{"compound": "InGaZnO4 in the amorphous phase", "system": "O atom (neighbours Zn at 1.95 Å (which has 4 O), Zn at 1.97 Å (4 O), In at 2.14 Å (6 O), In at 2.28 Å (6 O)), pristine structure from quench run 2, 1 eV line broadening, absolute energy scale set by the measured peak of ZnO", "method": "LAK with a full core hole on r2SCAN geometries", "remark": "such values missed their lab check; a learned potential made the glass", "photon energy at which the O K-edge absorption cross section first reaches 0.25 Mb [eV]": 531.69, "E_centroid (O K-edge XAS, 528–548 eV) [eV]": 538.31, "O K-edge NEXAFS peak position (1st of 2) [eV]": 533.5, "position of the 2nd of 2 oxygen K-edge absorption peaks [eV]": 537.3}